Calculated properties

Calculations on Al4BAs5 in I-4m2 (on the lattice of Al4BP5) with DFT-PBEsol yield a calculated minimum direct energy gap of 0.589 eV.
Calculations on monoclinic Na₂CaHfTe₄ in P2/m (-1% (010) biaxial strain) with DFT (r2SCAN) yield a cell volume per atom of 30.1 Å^3/atom.
Calculations on Ti4CoAg3 in P4/mmm with DFT-PBEsol (remark: doubtful: it relaxed to a cell whose proportions differ from the given one's by over 8%) yield an elastic stiffness constant C$_{13}$ of 120.6 GPa, an elastic stiffness constant C$_{33}$ of 192.5 GPa, an elastic stiffness constant C$_{44}$ of 62.89 GPa, a largest local spin magnetic moment μ$_{spin}$ of 0.169 μB, a ν$_{VRH}$ of 0.382 and a longitudinal sound speed in the polycrystalline material of 4.785 km s⁻¹.
Calculations on tetragonal BaCdBiF in P4/nmm, tetragonal with optB86b-vdW (remark: doubtful: the gap is so narrow that the bands may be crossed or inverted) yield a calculated minimum direct energy gap of 0.125 eV.
With N12, we obtain for monoclinic Pb$_{3}$GeSe$_{4}$ in Pm, monoclinic (ordered P1 structure) (remark: doubtful: it includes the strain energy of another functional's geometry) a relative energy vs. Pm ordering of -0.035 meV/atom.
Calculations on trigonal V$_{2}$RhS$_{4}$Se$_{2}$ in P3m1, trigonal with rev-vdW-DF2 yield an enthalpy of formation of -0.71 eV per atom.
With WC, we obtain for CsRbBa2P2 in P-4m2 a calculated minimum direct energy gap of 0.811 eV.
With DFT (r2SCAN), we obtain for tetragonal Ta$_{3}$NbMo$_{2}$ in I4/mmm, tetragonal a unit cell dimension a of 4.588 angstrom, a cell length c of 19.51 angstrom, a ρ$_{calc}$ of 13.39 g cm⁻³, an average distance from each atom to its closest neighbor of 2.800 angstrom, a shortest Nb–X distance (X in the first shell) of 2.819 angstrom and a longest Nb–neighbour distance in the first coordination sphere of 2.826 angstrom.
Calculations on orthorhombic Hf$_{3}$Nb$_{3}$Pt$_{2}$ in Pmm2, orthorhombic (lattice parameters set to Ta$_{3}$Nb$_{3}$Pt$_{2}$ values) with AM05 yield a DOS within ~0.2 eV of E$_{F}$ of 0.629 states/eV per atom.
With DFT (r2SCAN), we obtain for orthorhombic Ni$_{2}$SbAsO$_{8}$ in Imm2, orthorhombic a DOS within ~0.4 eV of E$_{F}$ of 0.122 states/eV per atom, a DOS spin polarization near E$_{F}$ of 88.04 % and a largest local spin magnetic moment μ$_{spin}$ of 1.046 μB.
Calculations on trigonal SrTiV$_{2}$O$_{8}$ in P$\bar{3}$m1, trigonal (+2.4% equibiaxial strain in (11$\bar{2}$0)) with DFT-PBEsol (remark: doubtful) yield a directional harmonic mean hole mass ⟨1/m$_{h}$*⟩⁻¹ of 2.079 m_0.
With PET-OMAD-S (machine-learned potential), we obtain for tetragonal Si$_{3}$Ge$_{7}$ in I$\bar{4}$m2, tetragonal (uniaxial [100] strain of +2.4%) a strain energy E$_{s}$ of 4.163 meV/atom and a longitudinal stress in uniaxial tension (+) or compression (−) of 2.510 GPa.
Calculations on tetragonal Rb$_{2}$NiCl$_{5}$ in I4mm, tetragonal with DFT-PBEsol yield a B$_{0}$ of 14 GPa.
Calculations on orthorhombic Mo$_{2}$RhPt in Cmmm, orthorhombic (applied [100]–[010] shear of +6.75%) with LAK yield a DOS within ~0.2 eV of E$_{F}$ of 0.666 states/eV per atom, a mean Fermi velocity ⟨v$_{F}$⟩ of 5.025 10⁵ m/s, a strain energy E$_{s}$ of 37.62 meV/atom and a shear stress of 11.56 GPa.
Calculations on trigonal In$_{2}$AlAs$_{2}$Sb in P$\bar{3}$m1, trigonal (-1.5% equibiaxial strain in (0001)) with DFT (r2SCAN) yield a DOS within ~0.2 eV of E$_{F}$ of 0.397 states/eV per atom, a strain energy E$_{s}$ of 3.717 meV/atom and a mean biaxial stress (tension positive) of -1.764 GPa.
Calculations on orthorhombic Na$_{2}$TlInI$_{4}$ in Imma, orthorhombic with hybrid DFT (HSE06) yield a calculated band gap of 3.14 eV.